| formula | space group | system | theory | M_tot(with vacancy) − M_tot(pristine) [μB] |
|---|---|---|---|---|
| BiScSe3 | Pnma | neutral Bi vacancy | r²SCAN+rVV10 | 1 |